DFT results

## Ca6Pd3RhO12 (P-1)
DFT-r2SCAN results
heat of formation: -2.08 eV atom⁻¹

## ordered BaZr₀.₇₅Ti₀.₂₅O₃ (P4/mmm, no. 123)
DFT-r2SCAN results
heat of formation: -3.54 eV atom⁻¹

## V₂GaNa₃O₄ (C2/m, no. 12)
DFT-r2SCAN results
heat of formation: -1.90 eV atom⁻¹

## NaSn4As3 (R-3m)
DFT-r2SCAN results
heat of formation: -0.17 eV atom⁻¹

## Rb₂WO₆Te (P2₁3, no. 198)
DFT-HSE06 results
heat of formation: -1.76 eV atom⁻¹

## Ta4W7O31 (Cm)
DFT-r2SCAN results
heat of formation: -2.55 eV atom⁻¹

## Hg₂HfDy (Fm-3m, no. 225)
DFT-r2SCAN results
heat of formation: -0.26 eV atom⁻¹

## Ga₂AgSi₂AsP₄ (P1, no. 1)
DFT-r2SCAN results
heat of formation: -0.28 eV atom⁻¹

## Mo₇Mn₂Zn₃Mg₃ON₁₄ (P3m1, no. 156)
DFT-r2SCAN results
heat of formation: -0.82 eV atom⁻¹

## Cu₄MgP₂ (P4₂/mnm, no. 136)
DFT-r2SCAN results
heat of formation: -0.27 eV atom⁻¹

## MgInAlSnSb4 (I-4)
DFT-r2SCAN results
heat of formation: -0.24 eV atom⁻¹

## AuBiO₂ (Pnma, no. 62)
DFT-r2SCAN results
heat of formation: -0.78 eV atom⁻¹

## kyawthuite (BiSbO4) (C2/c)
DFT-r2SCAN results
heat of formation: -1.52 eV atom⁻¹

## Ir3Ge2Te (P21/c), no spin
r²SCAN+rVV10 results
heat of formation: -0.24 eV atom⁻¹

## ordered Sn₀.₅Ge₀.₅S (Pmc2₁, no. 26)
r²SCANh results
heat of formation: -0.35 eV atom⁻¹

## AgB₃O₅ (Pna2₁, no. 33)
DFT-HSE06 results
heat of formation: -2.11 eV atom⁻¹